Computed values

r²SCAN ΔSCF on r²SCAN+rVV10 geometries gives an O atom (bonded to H and O, and to Hf of the surface; donating an H bond to F, donating an H bond to O; one of 2 alike) of intact adsorbed H2O2 on fluorinated monoclinic HfO2(001), with 7.6 bridging F per nm² (coverage 0.95 per nm²) (remark: not checked against measurements; one of several forms of this termination; the surface is metastable, as it has a lower form) an O 1s initial-state CLS relative to the O bonded to H and O in the free H2O2 molecule of 1.72 eV.